Calculated properties

rhombohedral KNbO3 (space group R3m) / GGA-PBEsol (remark: doubtful) / average nearest-neighbor distance 2.055 Å
ScTaB4 (space group Pmmm), -1.5% biaxial strain in the (001) plane, other dimensions held / GGA-PBE / average nearest-neighbor distance 1.991 Å / shortest B–neighbor distance in the first coordination shell 1.769 Å / largest B–ligand distance in the first coordination shell 1.808 Å
ScInGa2O6 (space group R3), +2.4% biaxial strain in the (0001) plane, other dimensions held / GGA-PBEsol / average nearest-neighbor distance 1.999 Å / shortest Sc–neighbor distance in the first coordination shell 2.107 Å / largest Sc–ligand distance in the first coordination shell 2.185 Å
S2V, ultrathin sheet, cell parameters taken from SnS2 / GGA-PBE / average nearest-neighbor distance 2.461 Å / thickness between the outermost atoms 2.454 Å / ⟨d_NN⟩ (V site, 6-fold coordination) 2.461 Å
LiNaSe2 (space group #194), cell parameters taken from NaLiS2 / r²SCAN / average nearest-neighbor distance 2.602 Å / mean radius of the first coordination shell around the selenium site 2.443 Å
HfN2V (space group #123), [100] axis strained by -3.6%, remaining dimensions unchanged / GGA-PBE (remark: not the ground state) / average nearest-neighbor distance 2.154 Å / shortest V–neighbor distance in the first coordination shell 2.154 Å / largest V–ligand distance in the first coordination shell 2.196 Å
Hf2N5Zr3 (space group #12), sheared by +4.5% between the [001] and [010] axes / GGA-PBEsol / average nearest-neighbor distance 2.211 Å / shortest N–neighbor distance in the first coordination shell 2.188 Å / largest N–ligand distance in the first coordination shell 2.341 Å
GeHf4O16SiSn2 (space group #47), [010] axis strained by +1%, remaining dimensions unchanged / GGA-PBE / average nearest-neighbor distance 1.971 Å / shortest Si–neighbor distance in the first coordination shell 1.843 Å / largest Si–ligand distance in the first coordination shell 1.967 Å